compound	space group	functional	mean atomic volume [Å3/atom]
As1 B1 O5 Pb1	P3_1	HSE06	12.9